First-principles data

## tetragonal CrSn2 (space group #139)
PBEsol results
elastic constant C13: 87.35 GPa
elastic constant C33: 152.1 GPa
elastic constant C44: 84.41 GPa
Poisson's ratio (Hill average): 0.261
longitudinal speed of sound in a polycrystal: 4.795 km/s
transverse speed of sound in a polycrystal: 2.729 km/s

## Ti2Ir2BiSb (space group P-4m2)
PBEsol results
elastic constant C13: 125.0 GPa
elastic constant C33: 235.8 GPa
elastic constant C44: 58.98 GPa
Poisson's ratio (Hill average): 0.340
longitudinal speed of sound in a polycrystal: 4.568 km/s
transverse speed of sound in a polycrystal: 2.248 km/s

## tetragonal Ag2InBSe4 (space group #82)
PBEsol results
elastic constant C13: 57.47 GPa
elastic constant C33: 79.10 GPa
elastic constant C44: 15.34 GPa
Poisson's ratio (Hill average): 0.388
longitudinal speed of sound in a polycrystal: 3.819 km/s
transverse speed of sound in a polycrystal: 1.633 km/s

## AgIrS2 (space group R-3m)
PBEsol results
elastic constant C13: 84.90 GPa
elastic constant C33: 261.3 GPa
elastic constant C44: 11.34 GPa
Poisson's ratio (Hill average): 0.383

## RhCu2Ga (space group P4/mmm)
PBEsol results
elastic constant C13: 139.4 GPa
elastic constant C33: 260.4 GPa
elastic constant C44: 99.72 GPa
Poisson's ratio (Hill average): 0.316
longitudinal speed of sound in a polycrystal: 5.423 km/s
transverse speed of sound in a polycrystal: 2.811 km/s

## rhombohedral Sr2SBr2 (space group #166)
rVV10 results
elastic constant C13: 14.07 GPa
elastic constant C33: 28.53 GPa
elastic constant C44: 9.33 GPa
Poisson's ratio (Hill average): 0.278

## PtPdAgGa (space group P4mm)
PBEsol results
elastic constant C13: 151.3 GPa
elastic constant C33: 211.8 GPa
elastic constant C44: 73.14 GPa
Drude plasma energy (mean over directions): 6.705 eV
Drude plasma energy (in the basal plane): 6.230 eV
Drude plasma energy (along c): 7.567 eV

## hexagonal Al3AsSb2 (space group #186)
PBEsol results
elastic constant C13: 29.72 GPa
elastic constant C33: 120.8 GPa
elastic constant C44: 24.47 GPa
Poisson's ratio (Hill average): 0.277
Vickers hardness (empirical estimate): 4.598 GPa
longitudinal speed of sound in a polycrystal: 4.906 km/s

## tetragonal MoRh2Al (space group #123)
PBEsol results
elastic constant C13: 188.0 GPa
elastic constant C33: 363.2 GPa
elastic constant C44: 174.1 GPa
Poisson's ratio (Hill average): 0.262
longitudinal speed of sound in a polycrystal: 6.670 km/s
transverse speed of sound in a polycrystal: 3.788 km/s

## trigonal ScKTe2 (space group #164)
PBEsol results
elastic constant C13: 18.59 GPa
elastic constant C33: 62.87 GPa
elastic constant C44: 19.61 GPa
Poisson's ratio (Hill average): 0.254
longitudinal speed of sound in a polycrystal: 3.634 km/s
transverse speed of sound in a polycrystal: 2.086 km/s

## tetragonal Ba2Sr2As2O (space group #139)
PBEsol results
elastic constant C13: 23.02 GPa
elastic constant C33: 87.34 GPa
elastic constant C44: 22.01 GPa
Poisson's ratio (Hill average): 0.241
longitudinal speed of sound in a polycrystal: 4.157 km/s
transverse speed of sound in a polycrystal: 2.426 km/s

## tetragonal Ru2CuZn (space group #99)
PBEsol results
elastic constant C13: 173.0 GPa
elastic constant C33: 241.6 GPa
elastic constant C44: 139.9 GPa
Drude plasma energy (mean over directions): 4.824 eV
Drude plasma energy (in the basal plane): 5.485 eV
Drude plasma energy (along c): 3.108 eV

## tetragonal NbAuAl2 (space group #123)
optB88-vdW results
elastic constant C13: 100.8 GPa
elastic constant C33: 203.2 GPa
elastic constant C44: 62.39 GPa
Poisson's ratio (Hill average): 0.310
longitudinal speed of sound in a polycrystal: 5.061 km/s
transverse speed of sound in a polycrystal: 2.655 km/s

## hexagonal KAgF2 (space group #194)
PBEsol results
elastic constant C13: 40.93 GPa
elastic constant C33: 83.71 GPa
elastic constant C44: 0.98 GPa
Poisson's ratio (Hill average): 0.451

## tetragonal HfNb2Mo (space group #123)
PBEsol results
elastic constant C13: 122.2 GPa
elastic constant C33: 233.2 GPa
elastic constant C44: 39.86 GPa
Poisson's ratio (Hill average): 0.361
longitudinal speed of sound in a polycrystal: 4.719 km/s
transverse speed of sound in a polycrystal: 2.203 km/s

## LaPd2Si (space group R-3m)
PBEsol results
elastic constant C13: 81.06 GPa
elastic constant C33: 135.8 GPa
elastic constant C44: 17.47 GPa
Poisson's ratio (Hill average): 0.380
longitudinal speed of sound in a polycrystal: 4.240 km/s
transverse speed of sound in a polycrystal: 1.863 km/s

## tetragonal RbNaCdSnS4 (space group #82)
PBEsol results
elastic constant C13: 19.38 GPa
elastic constant C33: 23.41 GPa
elastic constant C44: 12.00 GPa
Poisson's ratio (Hill average): 0.311
longitudinal speed of sound in a polycrystal: 3.449 km/s
transverse speed of sound in a polycrystal: 1.807 km/s

## CaInSeS (space group R3m)
HSE06 results
elastic constant C13: 36.49 GPa
elastic constant C33: 100.4 GPa
elastic constant C44: 33.40 GPa
Poisson's ratio (Hill average): 0.299
longitudinal speed of sound in a polycrystal: 4.333 km/s
transverse speed of sound in a polycrystal: 2.319 km/s

## rhombohedral Ba2GeAl (space group #160)
PBEsol results
elastic constant C13: 5.84 GPa
elastic constant C33: 27.82 GPa
elastic constant C44: 3.98 GPa
Drude plasma energy (mean over directions): 2.832 eV
Drude plasma energy (in the basal plane): 3.117 eV
Drude plasma energy (along c): 2.150 eV

## tetragonal BaCuTe2 (space group #119)
PBEsol results
elastic constant C13: 36.99 GPa
elastic constant C33: 63.48 GPa
elastic constant C44: 21.72 GPa
Drude plasma energy (mean over directions): 3.177 eV
Drude plasma energy (in the basal plane): 2.541 eV
Drude plasma energy (along c): 4.168 eV

## La2AsBi (space group R-3m)
PBEsol results
elastic constant C13: 47.72 GPa
elastic constant C33: 90.20 GPa
elastic constant C44: 51.22 GPa
Poisson's ratio (Hill average): 0.269
longitudinal speed of sound in a polycrystal: 3.790 km/s
transverse speed of sound in a polycrystal: 2.130 km/s

## rhombohedral GeHgSe2 (space group #160)
LDA results
elastic constant C13: 16.62 GPa
elastic constant C33: 73.69 GPa
elastic constant C44: 22.32 GPa
Poisson's ratio (Hill average): 0.275

## rhombohedral ordered Sc0.5In0.5N (space group #160)
PBEsol results
elastic constant C13: 91.66 GPa
elastic constant C33: 232.7 GPa
elastic constant C44: 40.07 GPa
Poisson's ratio (Hill average): 0.349
longitudinal speed of sound in a polycrystal: 6.256 km/s
transverse speed of sound in a polycrystal: 3.013 km/s

## tetragonal TaVMoRu (space group #99)
HSE06 results
elastic constant C13: 146.6 GPa
elastic constant C33: 505.2 GPa
elastic constant C44: 100.8 GPa
Poisson's ratio (Hill average): 0.292
longitudinal speed of sound in a polycrystal: 6.032 km/s
transverse speed of sound in a polycrystal: 3.268 km/s

## tetragonal Li2GaBS4 (space group #82)
PBEsol results
elastic constant C13: 49.98 GPa
elastic constant C33: 71.54 GPa
elastic constant C44: 43.19 GPa
Poisson's ratio (Hill average): 0.294
longitudinal speed of sound in a polycrystal: 5.893 km/s
transverse speed of sound in a polycrystal: 3.185 km/s

## tetragonal FeCo4Ga3 (space group #123)
PBEsol results
elastic constant C13: 173.7 GPa
elastic constant C33: 252.7 GPa
elastic constant C44: 127.9 GPa
largest spin moment on one atom: 2.810 μB
Poisson's ratio (Hill average): 0.320
longitudinal speed of sound in a polycrystal: 5.859 km/s

## rhombohedral SrMg2Pt (space group #160)
PBEsol results
elastic constant C13: 23.55 GPa
elastic constant C33: 47.54 GPa
elastic constant C44: 15.01 GPa
Drude plasma energy (mean over directions): 4.890 eV
Drude plasma energy (in the basal plane): 5.312 eV
Drude plasma energy (along c): 3.912 eV

## tetragonal Fe2Ni3Pt (space group #123)
r²SCAN results
elastic constant C13: 180.0 GPa
elastic constant C33: 266.2 GPa
elastic constant C44: 104.0 GPa
largest spin moment on one atom: 3.069 μB
Poisson's ratio (Hill average): 0.344
longitudinal speed of sound in a polycrystal: 5.191 km/s

## tetragonal BaEu4Sc (space group #123)
PBEsol results
elastic constant C13: 14.45 GPa
elastic constant C33: 22.46 GPa
elastic constant C44: 16.71 GPa
largest spin moment on one atom: 7.202 μB
Poisson's ratio (Hill average): 0.240
longitudinal speed of sound in a polycrystal: 2.327 km/s

## rhombohedral K2PbGeBr6 (space group #146)
PBEsol results
elastic constant C13: 18.75 GPa
elastic constant C33: 23.34 GPa
elastic constant C44: 10.71 GPa
Poisson's ratio (Hill average): 0.356
longitudinal speed of sound in a polycrystal: 2.809 km/s
transverse speed of sound in a polycrystal: 1.327 km/s

## ScTiAuGa (space group P4mm)
HSE06 results
elastic constant C13: 97.56 GPa
elastic constant C33: 170.5 GPa
elastic constant C44: 78.50 GPa
Poisson's ratio (Hill average): 0.314
longitudinal speed of sound in a polycrystal: 4.585 km/s
transverse speed of sound in a polycrystal: 2.389 km/s

## rhombohedral AgRhS2 (space group #166)
PBEsol results
elastic constant C13: 82.66 GPa
elastic constant C33: 264.2 GPa
elastic constant C44: 10.14 GPa
Poisson's ratio (Hill average): 0.387